[HSE06] c-BN, Au dopant on a B site: Au–N nearest-neighbour bond length for charge -2 = 1.96 Å, off-centre displacement of the Au atom at charge -2 = 0.01 Å